## fluorinated m-HfO₂(-111) at a coverage of 18.3 F atoms nm⁻², surface Hf atom (bonded to 4 F and 4 O; 2.3 Å below the adsorbate-free surface's top heavy atom) beside intact adsorbed HF, 0.76 nm⁻² coverage
r2SCAN ΔSCF on r2SCAN+rVV10 geometries results
remark: its lab check passed, but had no case like this; the surface is metastable, as it has a lower form; a bond of the surface opens; less sure for a transition metal in a compound
core-level Hf 4f7/2 binding-energy shift (relative to the substrate's own line): 1.25 eV
initial-state part of the Hf 4f7/2 shift (relative to the substrate's own line): 0.95 eV
final-state (screening) part of the Hf 4f7/2 shift (relative to the substrate's own line): 0.30 eV